Computed values

compound	space group	system	functional	remark	isotropic ¹⁷⁷Hf hyperfine coupling a [MHz]	axial ¹⁷⁷Hf hyperfine coupling b (A∥ = a + 2b) [MHz]
monoclinic HfO2	P21/c	Nb on Hf's site next to a vacancy of O, charge -2, spin 1/2, on the O site with 4 Hf at a mean 2.20 Å, about C1 symmetry, nucleus: Hf with 6 O at 2.01 to 2.31 Å, 3.1 Å from the atom with the most spin	PBEsol on HSE06 geometries	hardly checked against measurements for such a metal; the isotropic part lacks core polarization	-13.1	0.60